formula  space group  case  method  substitution energy E_sub [eV]
tetragonal Sc4CSb2  No. 139  Pb on the Sb site (PbSb), 1 in 10  HSE06  0.71